compound, space group, method, result
Cl6 Fr2 K1 Y1, Fm-3m, r2SCAN0, ΔE_f -2.51 eV per atom
B4 Re4 Y1, P42/n, PBE, net spin moment 0.00 μB/atom